Calculated properties

amorphous In-Zn oxide (In:Zn = 2:1), 96 O atoms, defect-free, quenched sample 6 by DFT-r2SCAN (remark: not checked against measurements; a learned potential made the glass) → σ of the initial-state O 1s CLS over atoms 0.30 eV, most negative O 1s core-level binding-energy shift from the average (initial-state approximation) -0.61 eV, maximum initial-state O 1s binding-energy shift relative to the mean over these atoms 0.66 eV
gaseous SiMeCl2, name: dichloro(methyl)silicon by G0W0@ωB97X-D3(BJ)//ωB97X-D3(BJ) (remark: not checked against measurements) → binding energy of occupied level 1 counted down from the HOMO, degenerate levels counted once 8.8 eV, binding energy of occupied level 2 counted down from the HOMO, degenerate levels counted once 11.9 eV, binding energy of occupied level 3 counted down from the HOMO, degenerate levels counted once 12.2 eV, binding energy of occupied level 4 counted down from the HOMO, degenerate levels counted once 12.7 eV, binding energy of occupied level 5 counted down from the HOMO, degenerate levels counted once 13.1 eV, binding energy of occupied level 6 counted down from the HOMO, degenerate levels counted once 13.6 eV
Mo (Im-3m), ordered alloy with magnesium at a site fraction x = 1/16 on the molybdenum sublattice, neutral Mo15Mg cell of symmetry Pm-3m, in tension along [100], other stresses relaxed by DFT-r2SCAN (remark: not checked against measurements; earlier instabilities weren't tested) → tensile σ_ideal (first true-stress peak) 26.8 GPa, engineering tensile strain at peak stress 13.6 %, relative change in ideal tensile strength (ITS) compared with the undoped material -15.1 %
amorphous indium gallium zinc oxide with an atomic ratio of In:Ga:Zn = 1:2:1, O atom (neighbours Ga at 1.88 Å (which has 4 O), Zn at 2.00 Å (4 O), Zn at 2.06 Å (4 O), In at 2.37 Å (7 O)), defect-free, quenched sample 5, 1 eV broadening, energy scale calibrated to ZnO's measured peak by r2SCAN with half a core hole (remark: not checked against measurements; a learned potential made the glass) → O K-edge XAS peak cross-section (1st of 2 peaks) 1.56 Mb, O K-edge absorption cross section at the 2nd of 2 peaks 0.48 Mb
the reaction HF* + O* → OH* + F* on Ir(100) by harmonic transition-state theory on rev-vdW-DF2 (remark: this method missed its lab check on barriers; no saddle was found on the path) → 200 °C forward rate constant per site at unit coverages, log10(k/s⁻¹) 12.0, 300 °C forward rate constant per site at unit coverages, log10(k/s⁻¹) 12.0, 400 °C forward rate constant per site at unit coverages, log10(k/s⁻¹) 11.9
cubic rocksalt (B1) AlN with lithium and hafnium substituting 12.5% and 25% of the cations, respectively, stress-free, one quasi-random Al30Hf12Li6N48 cell by DFT-r2SCAN (remark: the same calculation in r2SCAN+rVV10 missed its lab check) → E − Ewz 110.1 meV per formula unit
formation of MoH(SH)(CO)5 from Mo(CO)5 and H2S by gas-phase oxidative addition by transition-state theory with Eckart tunneling on PBE0-D3(BJ)//ωB97X-D3(BJ) (remark: the same calculation in ωB97M-V missed its lab check on rates; overstated, as the saddle lies below the reactants; may be far slower at low pressure) → log₁₀[k∞(100 °C)/(cm³ molec⁻¹ s⁻¹)] -13.4, log₁₀[k∞(200 °C)/(cm³ molec⁻¹ s⁻¹)] -13.3, log₁₀[k∞(300 °C)/(cm³ molec⁻¹ s⁻¹)] -13.2, log₁₀[k∞(400 °C)/(cm³ molec⁻¹ s⁻¹)] -13.0
HfO2(-111) (monoclinic, hydroxylated, terminal OH 2.3/nm², bridging OH 2.3/nm²), band of the O-H stretch of hydrogen-bonded OH bonded to two Hf (the lower in wavenumber of 2 such; one mode per cell) at the reacting site after the step O-H* + MoF6 → O-MoF5* + HF, 1.3 nm² cell by DFT-PBEsol (remark: such values missed their lab check in r2SCAN+rVV10; other bonds also changed, which the equation doesn't show; the product may have lower forms) → ν̃_harm 2676 cm⁻¹
the gas-phase oxidative addition MoCl4 + Cl2 → MoCl6 by PBE0-D3(BJ) on a saddle from the learned potential OrbMol-v2 (remark: not checked against measurements; DFT didn't confirm this saddle) → electronic energy of the singlet transition state relative to the separated reactants 53.8 kJ mol⁻¹
monoclinic Ga2O3, Ti_Ga-Li_Ga, charge +1, spin 1, on the Ga site with 4 O at a mean 1.84 Å and the Ga site with 6 O at a mean 2.00 Å, about C1 symmetry, nucleus: Ga with 4 O at 1.82 to 1.89 Å, 1.89 Å from the atom with the most spin by DFT-HSE06 (remark: the isotropic part lacks core polarization) → smallest-magnitude principal value of the ⁶⁹Ga hyperfine tensor -38.1 MHz, ⁶⁹Ga principal hyperfine coupling constant (second largest in magnitude) -39.5 MHz, gallium-69 hyperfine parameter along the principal axis of strongest coupling -40.4 MHz
the gas-phase protolysis Co(CH2CHCH2)(CO)3 + (CH3)2NNH2 → Co(CH3N(CH3)NH)(CO)3 + CH3CHCH2 by ωB97X-D3(BJ) → entropy change from separated reactants to the transition state on the singlet potential energy surface at 298 K and 1 bar -189.2 J/(mol K), zero-point energy correction to the activation enthalpy from separated reactants (singlet pathway) -10.0 kJ mol⁻¹
low quartz (SiO2), V_Si-V_O, in its lowest form at each charge by DD-r2SCAN (remark: depends on the cell's size; not checked against measurements) → lowest principal value of the elastic dipole tensor for q = -2, EF = E_VBM (positive = expansive) -36.6 eV, intermediate principal double-force moment of the defect (elastic dipole, positive = expansive), charge -2, Fermi level at the top of the valence band -19.8 eV, largest elastic dipole eigenvalue at charge -2, Fermi energy at the valence-band maximum (positive if the lattice expands) 4.8 eV
amorphous phase of ZnSnO3, reaction Zn-O + NH3 → Zn-NH2 + H-O of one molecule with one Zn-O bond, at one 1.92 Å bond picked for a low transition state, with the attacked Zn bonded to 4 O, and the leaving O to 2 Zn and 1 Sn at angles of 123° and 125° to the bond, in the product by r2SCAN+rVV10 (remark: a learned potential made the glass; other bonds change too; the attacked bond doesn't fully break) → Bader charge on the attacked Zn atom 1.29 e, net atomic charge of the leaving O from Bader analysis -1.28 e, AIM charge on the nitrogen atom from the reactant molecule -1.44 e, Bader charge of the transferred hydrogen 0.59 e
Ti diffusion along the Σ11 (113)[1-10] symmetric tilt grain boundary in fcc Cu by DFT-PBEsol (remark: the same calculation in r2SCAN missed its lab check) → E_seg relative to the most stable bulk Cu site (negative = bound) -0.18 eV
AlN (000-1) surface, 2×2, Al adatoms, otherwise adsorbate-free, reaction Al(CH3)3(g) → Al(CH3)2* + CH3* (dissociative adsorption; Al(CH3)2 goes to the N rest atom and CH3 to the Al adatom) at an adatom and the nearest rest atom (bare Al and bare N), 1.00 nm² cell by ωB97M-V//r2SCAN+rVV10 (remark: not checked against measurements; other bonds change too) → ΔE_rxn from the separated reactants to the product -5.75 eV
adsorbate-free rutile-type SnO2(110), ordered monolayer of the carboxylic acid C13H10O2 (R-COOH → RCOO* + H*, R = biphenyl-4-yl, H* on a surface anion), 2.33 molecules per nm², 1 per cell by BEEF-vdW on rev-vdW-DF2 geometries (remark: this kind of calculation missed its lab check; sensitive to the slab's thickness; such changes were mostly too negative) → work function shift ΔΦ on coating (vacuum-level step, excluding band bending) -1.94 eV
polar orthorhombic (Pca21) Hf0.5Zr0.5O2, clamped to the polar phase's (101) plane at +1% biaxial strain, in its own lowest orientation, one quasi-random Hf16Zr16O64 cell by HSE06 on r2SCAN+rVV10 geometries (remark: not checked against measurements) → total energy difference with respect to the Pca2_1 ferroelectric film -0.2 meV per formula unit
amorphous HfAl2O5, reaction Al-O + H2 → Al-H + H-O of one molecule with one Al-O bond, at one 1.82 Å bond picked as typical, with the attacked Al bonded to 5 O, and the leaving O to 3 Al at angles of 98° and 132° to the bond by r2SCAN on r2SCAN+rVV10 geometries (remark: the same calculation in r2SCAN+rVV10 missed its lab check on reaction energies; a learned potential made the glass; other bonds change too; the search is unsure in glasses with a metal; the attacked bond doesn't fully break) → product-state energy with the free molecule plus empty glass as the zero of energy (negative = more stable) 1.65 eV
zircon-type ZrSiO4, point defect Mo_i by DD-RSH-CAM (remark: a lower state may be missing; less sure for a partly filled d or f shell; an unsure finite-size correction; this method missed its lab check) → charge-state transition level (6+/5+) referenced to the VBM 1.21 eV, charge-state transition level (6+/5+) under the CBM 6.79 eV
bare Ta(110), reaction AlMe2(OiPr) → AlMe(OiPr)* + Me* (dissociative adsorption), 1.23 nm² cell by rev-vdW-DF2//r2SCAN+rVV10 (remark: r2SCAN+rVV10 missed its lab check on barriers; a barrierless path may exist; a lower path may exist; the saddle may be that of another motion) → activation barrier relative to the adsorbed state 0.08 eV, apparent barrier referenced to separated reactants -2.44 eV, reverse activation barrier Ea(rev) 0.67 eV
α-MoO3(010) following HF adsorption on the bare surface to θ = 5.4 nm⁻², 1.29 nm² cell by r2SCAN+rVV10 (remark: a rebuilt layer, which a real surface needn't reach; the slab may be too thin) → E_VBM − E_vac for the upper half of the slab -8.38 eV, conduction band minimum of the slab's upper half relative to vacuum -5.72 eV
HF-induced cleavage of the Si-C bond of Si(OH)3-C6H5 in water (cluster model of an as-deposited or plasma-treated low-k film), 3 further explicit waters, etchant at 1 mol/L, direct path with no adduct by ωB97M-V/SMD//B3LYP-D4 (remark: this method missed its lab check) → gas-phase electronic energy term in the Gibbs free energy barrier ΔG‡ at 25 °C 94.2 kJ mol⁻¹, implicit-solvent correction to the activation free energy at 25 °C -16.9 kJ mol⁻¹, zero-point component ΔE_ZPE of the Gibbs activation energy at 25 °C -2.2 kJ mol⁻¹, thermal enthalpy contribution to the Gibbs free energy of activation at 25 °C 0.5 kJ mol⁻¹, contribution of the entropy of activation to ΔG‡ at 25 °C (−TΔS‡) 50.5 kJ mol⁻¹
clean Rh(111) single-crystal surface, ordered monolayer of the alcohol C10H5F17O (R-OH → RO* + ½ H2, R = 1H,1H,2H,2H-perfluorodecyl), 2.68 molecules per nm², 1 per cell by BEEF-vdW on rev-vdW-DF2 geometries (remark: this kind of calculation missed its lab check; such changes were mostly too negative) → ΔΦ -0.55 eV
Ti (P63/mmc), Sb on Ti's site at the top of the slip by 1/3[-12-10] on (10-10) by PBEsol on r2SCAN geometries (remark: not checked against measurements) → E_seg at the site nearest the fault plane, negative for binding 0.096 eV, ΔE_seg (most favorable site near the fault, negative = segregation favored) -0.253 eV